First-principles data

Within GGA-PBE, trigonal ordered MgS₀.₅Se₀.₅ (space group P3m1) is found to have a density ρ of 2.660 g cm⁻³, a ⟨dNN⟩ of 2.505 angstrom, an a-axis lattice constant of 4.138 angstrom, a lattice constant c of 13.44 angstrom and a mean Mg-site bond distance (CN = 4) of 2.530 angstrom. Within GGA-PBEsol, rhombohedral NbTaLi₂O₆ (space group R3) (under uniaxial strain of +4.5% in the [11̄00] direction) is found to have an E(ε) − E(0) of 10.85 meV per atom and a uniaxial stress σ (positive in tension) of 7.457 GPa. Within GGA-PBE, ZnTeO4 (space group Pnma) is found to have a min. optical phonon freq. at Γ (imag. as negative) of 15.74 1/cm. orthorhombic AlGaPAs (space group Pmm2) (-2.4% strain along [010], no Poisson relaxation) was studied in GW (G₀W₀@PBE), where its computed E_gap equals 1.59 eV. Al3P2As (space group Imm2) (+1% uniaxial strain along [001]) was studied in GFN1-xTB (tight binding), where its E(ε) − E(0) equals 0.433 meV per atom and its uniaxial stress σ (positive in tension) equals 0.656 GPa. hexagonal ReMoS₄ (space group P6̄m2) was studied in LDA, where its D(E) averaged from about 0.2 eV below to about 0.2 eV above EF equals 0.526 states/eV per atom. Within GGA-PBE, rhombohedral SnTiCs₄I₁₂ (space group R3̄m) is found to have a me* of 0.43 mₑ. Within GGA-PBEsol, orthorhombic ordered Zr₀.₁₂₅Ti₀.₈₇₅Si (space group Amm2) is found to have a volume of 14.7 Å3/atom. Within r²SCAN+rVV10, monoclinic SnWS₃Te (space group P2₁/m) is found to have a volume of 23.3 Å3/atom. Within GGA-PBE, a freestanding sheet of ordered W₀.₅Mo₀.₅Se₂ (under an in-plane biaxial strain of -2%) is found to have a ⟨dNN⟩ of 2.531 angstrom, a geometric thickness (center to center of the outermost atoms) of 3.397 angstrom, a shortest Se nearest-neighbour distance of 2.530 angstrom and a longest Se bond length in the first coordination shell of 2.534 angstrom. Within GGA-PBE, tetragonal TlCuSr₂O₅ (space group P4/mmm) (cell parameters taken from Ba₂CuTlO₅) is found to have a ⟨dNN⟩ of 2.257 angstrom and a mean Sr-site bond distance (CN = 9) of 2.818 angstrom. orthorhombic Ti₂CN (space group Pmm2) ((100) biaxial strain, ε = +2.4%) was studied in r²SCAN, where its D(E) averaged from about 0.2 eV below to about 0.2 eV above EF equals 0.635 states/eV per atom, its Fermi-surface average of vF equals 2.406 10⁵ m/s, its E(ε) − E(0) equals 18.71 meV per atom and its mean biaxial stress (tension positive) equals 11.70 GPa.